Relaxed structures from a DFT study of amorphous W48Si12C40; melt-quenched

They can include metastable forms, forms that only their symmetry keeps from distorting, and reference structures, such as a clean host or a free molecule. Many lattices were held, and may come from another functional. Learned potentials proposed many of the starting structures, and made any amorphous part.

A cell of the glass (56 C, 17 Si and 67 W atoms), relaxed in PBEsol with its volume free:
140
Lattice="11.8518 0 0 0 11.8518 0 0 0 11.8518" pbc="T T T"
W 10.296 2.974 0.039
Si 7.044 5.665 0.13
W 2.673 6.153 0.228
Si 4.635 4.441 0.273
C 11.756 10.528 0.255
W 8.984 7.395 0.424
C 8.387 2.876 0.608
Si 7.995 11.718 0.743
C 11.102 4.625 0.834
W 3.964 8.856 0.794
W 10.601 0.292 0.879
W 1.158 1.699 0.917
W 3.831 11.758 1.06
C 5.23 1.33 1.447
C 2.229 8.022 1.426
W 6.577 2.933 1.464
C 8.876 9.258 1.52
W 10.951 9.311 1.617
W 6.827 9.435 1.599
W 8.92 4.798 1.738
Si 5.552 7.138 1.703
Si 1.284 11.229 1.7
W 11.54 6.359 1.752
W 3.677 2.662 2.038
C 0.985 8.253 2.055
C 6.948 4.958 2.235
C 4.836 10.224 2.299
C 1.653 3.147 2.36
Si 2.03 4.974 2.35
W 8.969 1.855 2.467
C 9.55 6.689 2.513
W 11.433 3.306 2.653
W 4.984 4.995 2.798
W 6.247 0.304 2.929
W 8.843 10.85 3.006
C 6.682 7.884 3.061
Si 8.529 8.091 3.137
C 7.052 2.162 3.423
C 9.461 3.684 3.445
W 11.304 0.347 3.517
W 0.842 9.755 3.656
W 3.611 11.341 3.732
C 3.973 1.6 3.786
C 3.031 5.274 3.928
C 10.59 10.032 3.896
W 1.815 1.814 4.029
W 10.153 5.506 4.149
Si 0.694 6.347 4.058
C 9.347 0.673 4.195
W 7.483 4.241 4.212
W 5.755 9.526 4.162
C 1.525 11.632 4.151
C 2.605 8.947 4.323
W 3.731 7.231 4.351
C 11.714 2.252 4.542
W 4.175 3.478 4.837
C 5.49 11.656 4.84
C 3.824 9.497 4.873
C 5.586 5.038 4.959
W 6.485 6.908 4.968
W 9.779 2.442 5.151
C 8.426 5.976 5.228
W 8.597 9.356 5.25
W 6.648 1.682 5.473
C 11.206 7.129 5.581
C 2.389 2.808 5.778
W 1.329 7.919 5.801
W 11.2 9.92 5.936
W 3.954 0.991 6.024
W 2.273 5.129 5.968
C 10.18 8.035 6.011
C 6.734 8.711 6.033
W 2.156 10.545 6.013
C 7.927 3.265 6.091
W 8.974 11.85 6.096
Si 11.663 5.224 6.22
C 3.252 6.976 6.233
W 6.407 10.796 6.494
W 0.427 2.669 6.55
C 5.112 2.704 6.572
W 4.641 8.537 6.71
W 6.286 4.318 6.871
W 9.204 4.736 6.87
W 8.427 7.232 6.967
C 10.328 1.48 7.078
C 0.51 11.211 7.09
C 7.243 0.624 7.26
C 11.043 3.973 7.632
C 2.821 9.266 7.637
W 3.205 3.104 7.74
Si 6.061 6.899 7.73
Si 9.258 9.586 7.715
Si 4.118 10.928 7.714
W 8.396 2.189 7.877
C 2.935 5.162 7.946
W 11.278 7.564 7.864
W 1.57 0.752 8.147
C 3.685 0.983 8.126
W 2.422 7.163 8.13
W 10.705 11.552 8.311
W 5.608 1.866 8.531
C 9.678 6.063 8.485
W 0.985 9.603 8.476
W 0.858 4.805 8.604
C 1.277 2.75 8.748
C 5.899 5.4 8.726
Si 6.072 9.382 8.732
W 10.996 2.247 9.041
W 7.792 11.329 9.014
C 10.939 5.922 9.247
C 9.263 0.952 9.457
W 7.827 6.223 9.486
C 4.347 3.262 9.633
W 3.732 9.213 9.713
Si 8.901 3.836 9.786
W 3.933 5.405 9.753
W 3.482 0.121 10.038
C 6.031 0.534 10.003
C 7.53 9.361 10.011
W 6.301 4.036 10.193
C 2.807 7.39 10.209
Si 10.271 8.619 10.171
C 2.03 10.361 10.183
C 8.338 8.171 10.344
W 0.592 6.925 10.415
W 2.39 3.127 10.47
W 0.474 11.693 10.461
C 1.637 5.042 10.64
Si 9.81 10.897 10.637
W 7.713 1.741 10.733
C 4.14 7.335 10.98
Si 10.179 5.474 11.082
W 6.256 7.933 11.065
W 6.123 10.714 11.117
C 11.629 1.618 11.151
W 4.935 1.954 11.29
C 4.142 10.48 11.365
W 1.28 9.075 11.612
C 2.916 1.524 11.761
C 11.069 7.79 11.833

A cell of the glass (56 C, 17 Si and 67 W atoms), relaxed in PBEsol with its volume free:
140
Lattice="11.8929 0 0 0 11.8929 0 0 0 11.8929" pbc="T T T"
W 9.039 10.588 0.077
C 10.937 11.302 0.138
C 3.132 0.235 0.187
W 1.066 0.001 0.355
W 7.747 8.111 0.402
W 4.733 9.055 0.519
C 4.959 3.741 0.569
C 9.829 8.48 0.585
W 4.764 5.956 0.808
W 2.384 7.63 0.848
C 2.596 5.604 0.925
W 11.727 9.42 0.97
C 0.28 1.801 1.169
Si 6.65 3.365 1.476
W 3.06 3.714 1.484
C 9.255 2.143 1.599
W 7.659 0.799 1.661
C 1.093 2.821 1.738
C 9.318 4.921 1.681
C 0.429 7.592 1.651
W 10.507 0.508 1.849
W 10.844 3.464 1.765
W 7.461 5.759 1.899
W 3.052 10.839 1.962
Si 5.751 10.863 2.012
W 10.442 6.68 2.078
C 8.767 10.985 2.101
C 0.915 10.748 2.212
C 3.552 8.628 2.298
W 8.957 9.009 2.596
C 3.547 0.821 2.68
W 1.286 6.083 2.748
C 5.556 6.09 2.728
W 5.949 8.208 2.722
W 5.48 1.931 3.092
C 3.34 2.066 3.147
C 11.424 5.018 3.21
W 1.541 8.934 3.249
C 2.8 4.844 3.263
C 6.511 0.113 3.496
W 1.073 3.566 3.643
Si 8.072 2.418 3.749
W 3.906 6.71 3.802
W 9.332 4.545 3.878
C 9.841 7.571 3.906
C 10.569 0.559 3.972
Si 8.036 6.899 4.09
W 0.596 11.473 4.111
W 8.602 11.588 4.063
Si 10.848 2.402 4.306
W 6.273 4.818 4.296
W 3.696 3.629 4.536
C 1.737 7.085 4.47
C 4.748 8.504 4.546
Si 3.197 10.707 4.518
W 5.63 10.391 4.62
W 10.685 9.345 4.741
C 5.699 2.92 4.831
W 11.358 6.473 4.843
Si 7.796 9.293 4.777
C 0.863 9.593 5.188
C 2.262 0.218 5.276
W 6.569 1.102 5.56
C 9.719 5.445 5.722
W 6.187 7.54 5.729
W 2.829 8.528 5.78
W 1.179 1.86 5.926
C 1.269 6.985 5.867
W 10.587 0.085 6.107
Si 1.787 4.284 6.094
C 8.366 0.18 6.163
C 6.326 5.371 6.214
Si 3.804 5.863 6.299
C 10.958 2.04 6.38
C 3.123 2.878 6.468
W 11.139 4.032 6.468
C 10.072 8.395 6.486
C 5.257 11.651 6.457
W 8.175 4.32 6.627
W 5.209 3.51 6.784
W 1.224 10.987 6.766
W 0.19 8.429 6.927
W 3.452 0.826 7.026
Si 8.262 8.198 7.036
W 7.071 10.443 7.026
C 7.035 2.451 7.13
W 4.281 10.02 7.315
W 9.128 1.956 7.484
W 10.047 6.455 7.502
C 8.897 11.699 7.456
W 1.247 5.981 7.699
W 9.973 9.916 7.966
C 11.512 11.426 7.987
Si 5.963 8.345 8.121
W 6.304 5.734 8.204
C 2.778 11.132 8.17
W 5.92 1.004 8.296
C 11.429 5.103 8.325
C 8.383 5.418 8.318
W 11.797 1.536 8.406
W 3.701 7.267 8.381
W 2.539 3.1 8.478
C 4.116 1.771 8.837
C 9.057 7.874 8.782
W 1.938 9.318 8.854
Si 6.936 3.161 8.999
C 11.733 8.906 9.013
C 6.751 11.129 9.039
W 9.838 4.03 9.108
Si 4.339 4.753 9.2
C 1.891 7.184 9.332
C 9.861 1.924 9.487
W 7.791 9.303 9.592
W 8.466 0.282 9.651
W 2.734 0.448 9.829
Si 0.442 4.192 9.758
Si 4.334 9.529 9.847
C 9.539 10.445 9.922
W 11.599 10.761 10.08
C 0.779 0.732 10.213
W 8.419 6.396 10.19
W 5.77 7.373 10.406
W 2.475 5.654 10.686
W 0.349 7.684 10.68
W 4.215 2.642 10.787
C 8.557 4.38 10.777
W 11.387 2.161 11.04
W 6.409 4.461 11.031
W 6.05 11.418 10.98
C 0.429 5.623 11.072
Si 1.879 2.943 11.299
C 6.561 9.401 11.321
Si 2.084 9.699 11.303
C 4.288 0.602 11.408
C 3.94 7.28 11.372
C 7.726 0.62 11.529
W 8.779 2.495 11.459
W 10.459 5.183 11.625
C 9.924 7.254 11.667
C 6.881 6.288 11.85

A cell of the glass (56 C, 17 Si and 67 W atoms), relaxed in PBEsol with its volume free:
140
Lattice="11.8843 0 0 0 11.8843 0 0 0 11.8843" pbc="T T T"
C 9.64 6.772 0.047
W 10.033 8.732 0.117
W 7.601 0.714 0.199
W 7.564 7.183 0.242
W 5.299 4.353 0.348
C 6.489 2.556 0.373
C 4.351 6.354 0.364
C 1.463 4.806 0.811
W 2.648 2.928 0.965
W 11.506 3.477 0.969
C 7.266 5.295 1.032
C 8.181 9.035 1.009
C 1.27 10.848 0.969
C 4.103 1.137 1.205
W 3.35 11.043 1.283
Si 10.692 0.776 1.357
C 0.657 5.612 1.627
W 4.483 8.288 1.556
C 9.672 4.338 1.77
W 10.647 6.263 1.773
W 8.979 10.787 1.771
Si 5.852 1.444 1.934
W 7.621 3.484 1.929
W 3.211 5.543 2.048
C 7.022 11.717 2.079
Si 0.886 1.678 2.387
C 2.839 7.618 2.419
W 6.023 6.103 2.487
Si 10.98 8.803 2.49
Si 5.522 10.522 2.605
W 7.17 8.637 2.724
Si 8.653 1.27 2.858
C 2.919 3.645 2.969
W 0.447 11.194 3.09
W 3.575 1.66 3.189
C 0.118 3.253 3.172
W 1.097 7.049 3.224
C 2.58 11.594 3.167
C 0.818 9.153 3.404
C 6.558 4.154 3.584
C 7.74 6.892 3.614
W 2.934 9.537 3.602
W 10.168 4.044 3.718
Si 5.049 8.177 4.141
C 7.843 3.729 4.177
W 4.484 4.326 4.213
W 9.751 7.134 4.158
W 7.465 11.192 4.206
W 6.299 2.059 4.275
C 5.086 6.303 4.373
W 9.754 9.987 4.38
W 1.547 4.195 4.493
W 11.768 1.771 4.748
C 11.018 11.641 4.85
C 4.355 1.311 5.061
W 7.014 5.642 5.107
W 2.509 0.016 5.228
Si 2.61 6.48 5.244
C 10.045 5.361 5.34
Si 1.145 8.742 5.289
C 10.119 2.6 5.437
W 7.322 8.306 5.375
C 3.808 10.318 5.419
C 7.153 0.784 5.679
W 0.076 6.382 5.708
C 3.356 4.68 5.844
C 9.283 8.432 5.831
W 9.327 0.706 5.88
C 6.672 10.141 5.934
C 1.055 2.946 5.993
C 10.738 10.903 6.146
Si 5.755 3.679 6.236
W 8.61 3.723 6.169
W 5.278 11.639 6.154
W 3.184 2.502 6.34
Si 3.405 8.748 6.33
W 4.928 6.707 6.42
W 11.271 4.079 6.68
Si 0.854 10.873 6.744
W 11.062 8.756 6.763
W 9.121 6.492 6.862
W 8.654 10.176 6.995
C 6.963 7.114 7.167
C 2.569 0.613 7.313
W 6.937 1.816 7.426
C 4.951 2.652 7.543
C 0.387 7.238 7.648
W 0.808 1.925 7.727
W 2.785 5.242 7.698
C 0.694 5.832 7.745
W 6.055 9.218 7.735
C 8.733 0.162 7.877
W 6.825 5.115 8.079
C 5.112 10.998 8.133
C 8.073 3.362 8.252
C 2.323 3.341 8.361
C 4.718 5.729 8.394
W 10.89 11.421 8.353
W 4.322 0.974 8.538
C 10.934 2.952 8.55
W 3.677 7.899 8.736
W 9.559 4.654 8.926
C 9.704 6.901 8.885
W 0.785 8.875 8.897
C 7.801 9.628 8.888
C 2.751 9.692 8.911
W 9.25 1.748 9.024
W 1.86 11.464 9.034
W 6.96 11.684 9.115
W 7.652 7.445 9.201
W 4.605 3.755 9.317
W 0.52 4.359 9.288
W 9.82 9.064 9.347
Si 1.639 6.659 9.606
C 5.489 8.347 9.702
W 2.402 2.307 10.1
W 4.543 10.496 10.134
C 7.604 5.399 10.197
W 11.639 1.717 10.259
W 7.28 3.269 10.3
W 5.487 6.171 10.347
C 0.066 11.509 10.277
W 11.056 6.672 10.357
C 3.217 0.287 10.54
C 11.658 8.65 10.619
C 10.995 4.555 10.774
C 6.354 8.15 10.816
W 9.846 11.517 10.966
W 7.603 9.922 11.055
W 5.029 1.381 11.156
C 3.866 3.256 11.197
W 2.818 5.108 11.166
Si 3.288 7.664 11.198
C 6.153 11.418 11.155
Si 9.503 2.245 11.505
Si 1.561 0.264 11.568
W 9.146 4.841 11.706
Si 0.055 10.17 11.705
C 1.081 2.028 11.855
C 3.801 9.393 11.855
